First-principles data

- tolovkite (IrSbS): HSE calculated least direct gap 2.32 eV, calculated band gap with spin-orbit coupling 2.07 eV
- Ni₃₄Zn₁₂N₁₁ (P4/mmm, tetragonal): r²SCAN shear modulus 65 GPa, Young's modulus 176 GPa
- Cd27Be6Ga2S35 (P1): r²SCANh formation energy -0.86 eV/atom
- YIrB₂(100) slab (Amm2, orthorhombic): r²SCAN surface energy 1.66 J/m2
- BaBe2N2 (I4/mcm), (103) surface: r²SCAN+rVV10 surface energy 1.13 J/m2
- Fe₃B₄ (Immm, orthorhombic): r²SCAN largest atomic moment 1.82 μB, magnetisation 0.00 T, size of the spin polarisation at Fermi level 0.00 %, lead of parallel spins over the best other order -12 meV per magnetic atom
- V₂FePd₃ (P4/mmm, tetragonal), no spin: r²SCAN volume 13.4 Å³/atom
- Ru₂Ir₂Si₃P(011) slab (P2₁/c, monoclinic): r²SCAN work function 5.11 eV